Simulation summary

- BaEuMgAs2 in Cmc21, orthorhombic: DFT-HSE06 calculated energy band gap 0.59 eV
- Cu6SnWS8 in P-4m2, tetragonal: DFT-HSE06 calculated energy band gap 0.58 eV
- NaThO(AsO4) in C2/c, monoclinic: DFT-r2SCAN average volume per atom 16.9 Å³/atom
- La3Cu2Au3 in Cmcm, orthorhombic: DFT-r2SCAN mean net atomic charge of La from Bader analysis 1.51 e, mean net atomic charge of Cu from Bader analysis -0.36 e, mean net atomic charge of Au from Bader analysis -1.27 e
- BaAg2SiTeSe3 in Cm, monoclinic: r2SCAN+rVV10 shortest Si–Se distance 2.27 Å, shortest Si–Te distance 2.51 Å, shortest Ag–Se distance 2.67 Å, shortest Ba–Se distance 3.39 Å
- Ba2RhZn2 in C2/m, monoclinic: DFT-r2SCAN mean net atomic charge of Ba from Bader analysis 1.13 e, mean net atomic charge of Rh from Bader analysis -1.24 e, mean net atomic charge of Zn from Bader analysis -0.51 e
- Ni2AsS2 in P63/mmc, hexagonal: r2SCAN+rVV10 ratio of absorption cross-section to particle volume for a small sphere suspended in water at wavelengths of 400 to 700 nm 13 μm²/μm³, ratio of absorption cross-section to particle volume for a small sphere suspended in water at wavelengths of 700 to 1350 nm 5.2 μm²/μm³
- Sc4RhAl in F-43m, cubic: DFT-r2SCAN plasma frequency 1.03 eV, √⟨v_F²⟩ 1.06 ×10⁵ m/s, resistivity–mean free path product (ρλ) 57.5 ×10⁻¹⁶ Ω m²
- AlCrF5 in Immm, orthorhombic: r2SCAN+U shifted to the HSE06 gap direct absorption onset at α = 1 μm⁻¹ 4.92 eV, calculated blueshift of the absorption onset from the bandgap 1.48 eV, direct absorption onset at α = 10 μm⁻¹ 9.14 eV, α at 589 nm (direct transitions only) 0.00 per μm, ideal solar conversion efficiency of a 0.5 micron thick PV cell without phonon-assisted absorption 0.3 %
- beta-TiCl3 in P63/mcm: r2SCAN+U+rVV10 heat of formation -1.87 eV atom⁻¹; vs lab value: TiCl3 (trigonal): formation enthalpy -732 kJ/mol
- MoF3 in Pm-3m: r2SCAN+U mean net atomic charge of Mo from Bader analysis 2.25 e, mean net atomic charge of F from Bader analysis -0.75 e
- KCuGaF6 in Pnma: r2SCAN+U potassium electric field gradient (Vzz) 0.96 ×10²¹ V/m², electric field gradient asymmetry η at the potassium nucleus 0.65, size of the K NMR quadrupolar coupling CQ 1.41 MHz, frequency of the uppermost K NQR line 0.751 MHz, copper electric field gradient (Vzz) 26.2 ×10²¹ V/m², electric field gradient asymmetry η at the copper nucleus 0.32